1. Ge₂OF₄ (Cc, #9): HSE06 calculated widest gap near the Fermi level 5.150 eV, calculated gap between filled and empty levels 5.150 eV
2. Zr3HfO8 (Pmm2): LDA calculated widest gap near the Fermi level 4.073 eV, calculated gap between filled and empty levels 4.073 eV
3. AlInCl₆, S_Cl defect in a sheet, 1-in-24 replacement: HISS calculated widest gap near the Fermi level 3.243 eV, calculated gap between filled and empty levels 3.243 eV, net spin moment of the cell 1 μB, largest spin moment on one atom 0.684 μB
4. fergusonite yttrium orthoniobate (C2/c, #15), Co_Nb defect, 1-in-4 replacement: HSE06 (remark: doubtful) calculated widest gap near the Fermi level 1.686 eV [experimental value: undoped YNbO4 (C2/c): optical gap 4.3 eV (luminescence excitation spectrum)]
5. Ag₄SiSe₄ (Cm, #8): HSE12s calculated widest gap near the Fermi level 1.058 eV, calculated gap between filled and empty levels 1.058 eV
6. Ge₂Si (P3̄m1, #164): DD-RSH-CAM calculated widest gap near the Fermi level 0.802 eV, calculated gap between filled and empty levels 0.802 eV
7. AlSc₄YN₆ (P3m1, #156), Y_Al⁰ defect, 48-atom simulation cell: HSE06 calculated widest gap near the Fermi level 0.927 eV, calculated gap between filled and empty levels 0.927 eV
8. BaNiO3 (P63mc), Re substituting for Ni, 1 in 6: RS-DDH (remark: doubtful: the run may have ended in a false, metastable or unconverged electronic or spin state) calculated widest gap near the Fermi level 1.290 eV, calculated gap between filled and empty levels 0.000 eV